First-principles data

r²SCAN ΔSCF on HSE06 geometries run on polar-oriented GaN with SiO2 overlayers, Si atom (bonded to 4 O at 1.58 to 1.69 Å; 2.3 Å from the defect's centre; 2.4 Å into the amorphous SiO2 from the interface at the N face (000-1) of GaN) at interstitial H (charge +1; 3.4 Å into the amorphous SiO2 from the interface at the N face (000-1) of GaN) in a stack (remark: atoms' shifts narrowly missed their lab check; one small model of the interface; the frozen core made Si's shifts 12% too large in test molecules) finished: ΔE_B(Si 2p) relative to the same atom in the defect-free system = 1.66 eV
DFT-HSE06 run on ferroelectric orthorhombic hafnium dioxide, N substituting for O, O site, CN = 3 (Hf), d_avg = 2.10 Å, M = 1 μB (q = 0), 0 μB (q = -1), metastable at q = -1 (remark: such values missed their lab check) finished: relaxation energy in charge state 0, from the equilibrium geometry of charge state -1 = 1.20 eV, Huang–Rhys factor for lattice relaxation after the charge-state change -1 → 0, evaluated in charge state 0 = 35, effective phonon energy ħΩ in charge state 0, along the 0/-1 configuration coordinate = 29 meV, relaxation energy in charge state -1, from the equilibrium geometry of charge state 0 = 1.22 eV, Huang–Rhys factor for lattice relaxation after the charge-state change 0 → -1, evaluated in charge state -1 = 34, effective phonon energy ħΩ in charge state -1, along the 0/-1 configuration coordinate = 31 meV
ωB97X-D3(BJ) run on gas-phase oxidative addition Ir(C2H4)Cp + CH4 → IrH(C2H4)(CH3)Cp finished: internuclear distance R(C-H) of the ruptured bond in the reaction product = 2.29 angstrom, Mayer bond order between the formerly bonded C and H atoms in the product = 0.04, product Ir-C bond length (bond formed by the reaction) = 2.09 angstrom, MBO of the newly formed Ir–C bond in the product = 0.92, product Ir-H bond length (bond formed by the reaction) = 1.57 angstrom, MBO of the newly formed Ir–H bond in the product = 0.85
r²SCAN + transition-state theory with a kT/h prefactor run on non-defective Zr–O bond near the monoclinic ZrO2(001)/amorphous SiO2 interface, 0.3 Å into the monoclinic ZrO2 from interface 1, total charge 0, reaction: Zr-O + H2 → Zr-H + H-O (remark: one path at one site in one model; not checked against measurements) finished: decadic logarithm of the forward rate constant in 1/s, corrected for zero-point energy, at 125 °C = -8.8, decadic logarithm of the forward rate constant in 1/s, corrected for zero-point energy, at 400 °C = 0.3, zero-point-corrected log10 of the reverse reaction rate in s⁻¹ at 125 °C = 8.0, zero-point-corrected log10 of the reverse reaction rate in s⁻¹ at 400 °C = 10.2
r²SCAN+rVV10//rev-vdW-DF2 run on reaction Pt(CH2CHCH2)2* → Pt(CH2CHCH2)* + CH2CHCH2* on Si-terminated PtSi(011) (axes b < a < c) precovered with 15.8 Si per nm², supercell area of 1.58 nm² (remark: the same calculation in rev-vdW-DF2 missed its lab check on clean surfaces' barriers; the surface itself rearranges; the barrier may be far too high, as the path may not begin at the reactant's lowest pose; the search may have missed a lower arrangement of the layer) finished: activation energy (E_a) relative to the adsorbed reactant state = 0.89 eV
rev-vdW-DF2//r²SCAN+rVV10 run on F/Pd(111) with 1.3 F atoms nm⁻² adsorbed on the originally clean surface, reaction HF(g) → F(surface) + 1/2 H2(g), 0.79 nm² supercell (remark: r2SCAN+rVV10 missed its lab check; its electronic state is in doubt; r2SCAN+rVV10's magnetism here may be an artefact) finished: cumulative average reaction energy up to this coverage, starting from zero = 0.55 eV
optB88-vdW on rev-vdW-DF2 geometries run on bare tetragonal SrTiO3(001), TiO2-ended, ordered monolayer of the phosphonic acid C6H7O3P (R-PO(OH)2 → RPO3H* + H*, R = phenyl, H* on a surface anion) (remark: not checked against measurements; a small difference, which magnifies errors) finished: differential reaction energy per molecule from 2.20 to 3.30 molecules/nm² (negative = favorable) = -3.8 eV
RPBE//r²SCAN+rVV10 run on bare Rh(111) facet, reaction Ta(NMe2)5 → Ta(NMe2)4* + NMe2* (dissociative adsorption), 0.99 nm² supercell (remark: r2SCAN+rVV10 missed its lab check on barriers; crowded by its periodic images; its electronic state is in doubt; r2SCAN+rVV10's magnetism here may be an artefact) finished: activation barrier relative to the adsorbed state = 0.05 eV, TS energy vs. separated reactants = 2.48 eV, barrier for the reverse reaction = 0.05 eV, maximum uphill energy along the reaction pathway, from any state to any later one = 2.48 eV
HSE06 on r²SCAN geometries run on a-Ga2O3, Ga atom (bonded to 4 O; 3.00 Å from the defect) at interstitial H (charge +1; as a hydroxyl; nearest metals Ga at 2.3 Å, Ga at 2.4 Å, Ga at 2.7 Å, Ga at 2.7 Å and Ga at 3.0 Å) (remark: such values missed their lab check; a learned potential made the glass) finished: quadrupole interaction constant C_Q of the ⁷¹Ga nucleus = 15.0 MHz
r²SCAN+rVV10 run on a regular Hf-O bond near the interface of HfO2 on Si(001), 1.7 Å into the amorphous HfO2 from interface 1, the upper (001) face of Si against HfO2, total charge 0, reaction: among the atoms of Hf-O + H2O, a step that breaks Si-O, Hf-O and O-H and forms Si-O, Si-O and O-H (remark: one path at one site in one model; not checked against measurements) finished: energy of the final state relative to the initial state = 1.42 eV
r²SCAN on HSE06 geometries run on alpha-aluminium oxide, Mg–Ge complex (Mg_{Al}–Ge_{Al}), charge -1, spin 1/2, about C3 symmetry, nucleus: O with 2 Al at 1.83 to 1.84 Å, 1 Ge at 2.02 Å and 1 Mg at 2.11 Å, 2.02 Å from the atom with the most spin, mean of 3 alike (remark: this charge is never the stable one) finished: ¹⁷O quadrupole coupling constant = 3.29 MHz, Voronoi atomic spin population ρ = 0.057 electrons
HSE06 ΔSCF run on SiO2/Si(001) stack, added Br atom (bonded to 1 Si at 2.20 Å; 2.7 Å into the amorphous SiO2 from the interface) at a Si dangling bond (backed by three O) with added Br (charge 0; 2.9 Å into the amorphous SiO2 from the interface) in a stack (remark: atoms' shifts narrowly missed their lab check; one small model of the interface) finished: Br 3d5/2 BE (vs. Si VBM, calibrated to one measured peak) = 69.79 eV
DFT-HSE06 run on 2H-WSe2 in P63/mmc, O on Se's site next to Ta on W's site, 2H polytype, at the measured lattice, charge -1, Cs symmetry, local vibrational mode: the 3rd highest of 4 finished: harmonic vibrational frequency = 492 cm-1
LAK on r²SCAN geometries run on non-crystalline In-Ga oxide of metal composition In:Ga = 2:1, O atom (bonded to 4 In; 3.75 Å from the defect) at interstitial H (charge +1; as a hydroxyl; nearest metals In at 2.5 Å, Ga at 2.6 Å, In at 2.6 Å, Ga at 2.8 Å and In at 2.8 Å) (remark: such values missed their lab check; a learned potential made the glass) finished: nuclear quadrupole coupling constant C_Q of ¹⁷O = 1.77 MHz
HSE06-D3(BJ) on r²SCAN+rVV10 geometries run on a bilayer of GaSe-type In2SSe (S-In-In-Se from the bottom) in AbbA AccA stacking, sites lettered from the bottom, anions in capitals (remark: not checked against measurements) finished: out-of-plane potential difference (top minus bottom, in vacuum) = 396.1 mV
ωB97X-D3(BJ) run on the transition state of the gas-phase ligand exchange Sn(CH3)4 + BH3 → SnH(CH3)3 + BH2CH3, singlet path finished: distance between the B and C atoms of the bond being made = 2.03 angstrom, Mayer bond order of the forming B-C bond = 0.46